First-principles data

1. bare Mo(110), surface Mo atom (bonded to 10 Mo, and to C of the adsorbate; level with the adsorbate-free surface's top heavy atom; one of 2 alike) beside intact adsorbed NiCp2, coverage 0.89 per nm²: PBEsol ΔSCF on r2SCAN+rVV10 geometries (remark: its lab check passed, but had no case like this; partly dissociated, with a bond stretched by over 18%; at best metastable, as a reacted form is lower) Mo 3d5/2 core-level binding energy relative to E_F (calibrated against one experimental peak) 227.71 eV, ΔE_B(Mo 3d5/2) relative to the substrate line -0.18 eV